Simulation summary

HfO8Si2Sn in P1 | HSE06 | theoretical E_gap: 5.08 eV